Formula & Space group & Case & Theory & Remark & Result \\
\hline
V_O in a-In-Zn-O (In:Zn = 1:3) & - & 153-atom sample no. 1 & HSE06 (relaxed in HSE06) & a learned potential made the glass; not checked against measurements; the RPA puts such levels lower in energy & (+2/0) charge transition level below the conduction band minimum, between the most stable site of each charge state -0.45 eV \\
interstitial H in amorphous In-Si-Zn oxide (In:Si:Zn = 3:1:2) & - & 145-atom sample no. 2 & DD-PBE0 & a learned potential made the glass; not checked against measurements & charge transition level ε(+1/-1) below the CBM using the lowest-energy site of each charge state (-1 state restricted to the hydride) -0.27 eV; (+1/-1) charge transition level below the conduction band minimum, between the most stable site of each charge state -0.12 eV \\
O-site Cl dopant in amorphous InGaZnO (In/Ga/Zn = 1/3/2) & - & at an O site originally bonded to Ga at 1.82 Å, Zn at 1.99 Å, Zn at 2.00 Å, Zn at 2.02 Å & HSE06 & a learned potential made the glass; not checked against measurements; one site in one model; one of its charges may have a lower form; includes a lasting rearrangement of the glass & (1+/1−) transition level below the conduction band -0.28 eV \\
H at an interstitial site in amorphous In-Hf oxide (In:Hf = 5:1 at. ratio) & - & mean over samples & HSE06 (relaxed in HSE06) & a learned potential made the glass; not checked against measurements; the RPA puts such levels lower in energy; some of its traps are shallow in r2SCAN, and may ionise in a larger cell & (+1/-1) charge transition level below the conduction band minimum, between the most stable site of each charge state -0.57 eV \\
O at an interstitial site in amorphous In-Ga oxide (In:Ga = 1:1 at. ratio) & - & at a site where it rests at charge 0 as a peroxide ion, with O bonded to Ga at 1.89 Å, In at 2.21 Å, and O bonded to In at 2.15 Å, Ga at 2.27 Å, In at 2.37 Å & HSE06 (relaxed in HSE06) & a learned potential made the glass; not checked against measurements, and a related check on crystals missed; the RPA puts such levels lower in energy; one site in one model & (0/2−) transition level below the conduction band 1.25 eV \\
rutile GeO2 & P42/mnm & interstitial Ru & DD-RSH-CAM & a lower state may be missing; less sure for a partly filled d or f shell; the host's gap may be too wide; this method missed its lab check & (2+/1+) double donor level below the conduction band 0.21 eV \\
interstitial H in amorphous In-W oxide (In:W = 5:1) & - & 165-atom sample no. 3 & HSE06 & a learned potential made the glass; not checked against measurements; the RPA puts such levels lower in energy & charge transition level ε(+1/-1) below the CBM using the lowest-energy site of each charge state (-1 state restricted to the hydride) -0.57 eV; (+1/-1) charge transition level below the conduction band minimum, between the most stable site of each charge state -0.07 eV \\
N on O's site in amorphous In-Zn oxide (In:Zn = 1:2) & - & at an O site originally bonded to Zn at 2.00 Å, In at 2.08 Å, Zn at 2.09 Å, In at 2.09 Å & DD-PBE0 & a learned potential made the glass; not checked against measurements, and a related check on crystals missed; a single hole may be bound too weakly; one site in one model; may include the glass's own relaxation; includes a lasting rearrangement of the glass & (1+/0) donor level below the conduction band -0.02 eV; (1+/0) donor level above the valence band 2.80 eV \\
one H substituting for O in amorphous In-Ga-Mg oxide (In:Ga:Mg = 1:1:1) & - & mean over sites & HISS & a learned potential made the glass; not checked against measurements; some of its traps are shallow in r2SCAN, and may ionise in a larger cell & (1+/1−) transition level below the conduction band -0.01 eV; thermodynamic transition level ε(+1/-1) measured downwards from the CBM, after any downhill hop in each charge state -0.11 eV \\
an O vacancy in amorphous In-Ga-Zn oxide (In:Ga:Zn = 1:2:1) & - & mean over 4 sites with 2 Ga + 1 Zn around the O site & HSE06 & a learned potential made the glass; not checked against measurements; the RPA puts such levels lower in energy & (2+/0) transition level below the conduction band 0.20 eV; thermodynamic transition level ε(+2/0) measured downwards from the CBM, after any downhill hop in each charge state -0.19 eV \\
interstitial O in a non-crystalline In-Ga-Zn mixed oxide (In:Ga:Zn = 3:1:1 by moles of metal) & - & at a site where it rests at charge 0 as a peroxide ion, with O bonded to Zn at 1.99 Å, In at 2.18 Å, and O bonded to In at 2.15 Å, In at 2.24 Å, In at 2.64 Å & HSE06 & a learned potential made the glass; not checked against measurements, and a related check on crystals missed; the RPA puts such levels lower in energy; one site in one model; includes a lasting rearrangement of the glass & (0/2−) transition level below the conduction band 0.48 eV \\
F_O in amorphous In-Ga oxide (In:Ga = 1:2) & - & at an O site originally bonded to Ga at 1.83 Å, In at 2.06 Å, In at 2.15 Å & HISS & a learned potential made the glass; not checked against measurements; one site in one model; one of its charges may have a lower form; it settled at another place or with other bonds; includes a lasting rearrangement of the glass & (1+/1−) transition level below the conduction band 0.24 eV \\
O-site Cl dopant in amorphous InGaZnO (In/Ga/Zn = 10/1/1) & - & at an O site originally bonded to In at 2.01 Å, In at 2.12 Å, In at 2.14 Å & HSE06 (relaxed in HSE06) & a learned potential made the glass; not checked against measurements; one site in one model; one of its charges may have a lower form; includes a lasting rearrangement of the glass & (1+/1−) transition level below the conduction band -0.92 eV \\
O-site Cl dopant in amorphous InGaZnO (In/Ga/Zn = 2/1/1) & - & at an O site originally bonded to In at 2.02 Å, In at 2.06 Å, In at 2.12 Å & DD-PBE0 & a learned potential made the glass; not checked against measurements; one site in one model; one of its charges may have a lower form; the ion has left its site, so it's more like an interstitial near a neutral vacancy & (1+/1−) transition level below the conduction band -0.12 eV \\
interstitial H in amorphous Sn-Zn oxide (Sn:Zn = 1:1) & - & 155-atom sample no. 1 & HISS & a learned potential made the glass; not checked against measurements & charge transition level ε(+1/-1) below the CBM using the lowest-energy site of each charge state (-1 state restricted to the hydride) -0.79 eV; (+1/-1) charge transition level below the conduction band minimum, between the most stable site of each charge state -0.28 eV \\
O₂_i molecule in a-In-Ga-Zn-O at an In:Ga:Zn atomic ratio of 2:1:2 & - & at a site beside a void where it rests at charge 0 as a triplet O2 molecule, with O bonded to no metal, and O bonded to no metal & DD-PBE0 & a learned potential made the glass; not checked against measurements, and a related check on crystals missed; one site in one model; includes a lasting rearrangement of the glass & (0/2−) transition level below the conduction band 1.08 eV; (0/1−) acceptor level below the conduction band 0.75 eV \\
H at an interstitial site in amorphous In-Al oxide (In:Al = 2:1 at. ratio) & - & mean over sites & r²SCAN & a learned potential made the glass; not checked against measurements; the RPA puts such levels lower in energy & energy below the CB edge at which the +1 and -1 charge states have equal formation energies (only the hydride counted for -1) -0.92 eV \\
interstitial O in a non-crystalline In-Ga-Zn mixed oxide (In:Ga:Zn = 4:1:1 by moles of metal) & - & at a site where it rests at charge 0 as a peroxide ion, with O bonded to Ga at 2.00 Å, In at 2.26 Å, Zn at 2.30 Å, and O bonded to Zn at 1.99 Å, Ga at 2.03 Å, In at 2.28 Å & r²SCAN & a learned potential made the glass; not checked against measurements, and a related check on crystals missed; the RPA puts such levels lower in energy; one site in one model; includes a lasting rearrangement of the glass & (0/2−) transition level below the conduction band 0.85 eV \\
CuAu-ordered GaAlAs2 & P-4m2 & Rh on Ga's site, an ordered alloy & DD-RSH-CAM & less sure for a partly filled d or f shell; a charge may not be stable & (1−/2−) double acceptor level below the conduction band 0.16 eV \\
3R-MoS₂ & - & arsenic atom occupying a molybdenum lattice site (As_Mo) & DD-RSH-CAM & a charge may not be stable; this method missed its lab check & (1−/2−) double acceptor level below the conduction band 0.01 eV \\
N on O's site in amorphous In-Ga-Zn oxide (In:Ga:Zn = 2:3:1) & - & at an O site originally bonded to Ga at 1.81 Å, Ga at 1.87 Å, In at 2.25 Å & HISS & a learned potential made the glass; not checked against measurements, and a related check on crystals missed; a single hole may be bound too weakly; one site in one model & (1+/0) donor level below the conduction band 1.36 eV; (1+/0) donor level above the valence band 2.21 eV \\
interstitial H in a non-crystalline In-Hf-Zn mixed oxide (In:Hf:Zn = 3:1:2 by moles of metal) & - & mean over samples & DD-PBE0 & a learned potential made the glass; not checked against measurements; some of its traps are shallow in r2SCAN, and may ionise in a larger cell & (+1/-1) charge transition level below the conduction band minimum, between the most stable site of each charge state 0.01 eV \\
O at an interstitial site in amorphous In-Ga oxide (In:Ga = 1:5 at. ratio) & - & at a site where it rests at charge 0 as a peroxide ion, with O bonded to Ga at 1.97 Å, Ga at 2.01 Å, and O bonded to Ga at 1.95 Å, In at 2.23 Å & HISS & a learned potential made the glass; not checked against measurements, and a related check on crystals missed; a single hole may be bound too weakly; one site in one model & (1−/2−) double acceptor level below the conduction band 2.21 eV; (1−/2−) double acceptor level above the valence band 1.97 eV \\
CdI2-type HfS₂ & - & germanium atom occupying a sulfur lattice site (Ge_S) & HSE06 & a charge may not be stable & (1−/2−) double acceptor level below the conduction band 0.18 eV \\
an interstitial O2 molecule in amorphous In-Zn oxide (In:Zn = 1:1) & - & at a site beside a void where it rests at charge 0 as a triplet O2 molecule, with O bonded to Zn at 2.30 Å, In at 2.46 Å, and O bonded to Zn at 2.47 Å & HSE06 (relaxed in HSE06) & a learned potential made the glass; not checked against measurements, and a related check on crystals missed; one site in one model; includes a lasting rearrangement of the glass & (1−/2−) double acceptor level below the conduction band 0.84 eV \\
interstitial H in amorphous In-Sn-Zn oxide (In:Sn:Zn = 1:1:1) & - & mean over samples & HSE06 & a learned potential made the glass; not checked against measurements; the RPA puts such levels lower in energy & charge transition level ε(+1/-1) below the CBM using the lowest-energy site of each charge state (-1 state restricted to the hydride) -1.25 eV \\
O at an interstitial site in amorphous In-Zn oxide (In:Zn = 2:1 at. ratio) & - & at a site where it rests at charge 0 as a peroxide ion, with O bonded to In at 2.16 Å, In at 2.36 Å, In at 2.43 Å, In at 2.57 Å, and O bonded to In at 2.20 Å, In at 2.31 Å & HSE06 & a learned potential made the glass; not checked against measurements, and a related check on crystals missed; the RPA puts such levels lower in energy; one site in one model; includes a lasting rearrangement of the glass & (0/2−) transition level below the conduction band 0.59 eV \\
H at an interstitial site in amorphous In-Sn oxide (In:Sn = 9:1 at. ratio) & - & mean over samples & r²SCAN & a learned potential made the glass; not checked against measurements; the RPA puts such levels lower in energy; some of its traps are shallow in r2SCAN, and may ionise in a larger cell & (+1/-1) charge transition level below the conduction band minimum, between the most stable site of each charge state -1.29 eV \\
interstitial O in amorphous In-Ga-Zn oxide (In:Ga:Zn = 2:1:3) & - & at a site where it rests at charge 0 as a peroxide ion, with O bonded to Zn at 2.01 Å, Ga at 2.13 Å, Zn at 2.39 Å, and O bonded to Zn at 1.98 Å, Zn at 2.09 Å, In at 2.50 Å & DD-PBE0 & a learned potential made the glass; not checked against measurements, and a related check on crystals missed; a single hole may be bound too weakly; one site in one model & (0/1−) acceptor level below the conduction band 0.42 eV; (0/1−) acceptor level above the valence band 2.48 eV \\